Computed values

rock-salt YSe (Fm-3m)
functional: DFT (PBEsol)
remark: without LO-TO splitting
ω_max(Γ): 213 cm⁻¹

C24H10F24N10Rh2 (P-1), at 0.5 GPa
functional: rVV10
remark: without LO-TO splitting
ω_max(Γ): 3234 cm⁻¹